DFT results

r²SCAN gives FeSc₂Mg (#123) a heat of formation of 0.0 eV atom⁻¹.

r²SCAN+rVV10+SOC gives Sn₆H₁₈F₂N₂Pd (#12) a heat of formation of 0.0 eV atom⁻¹.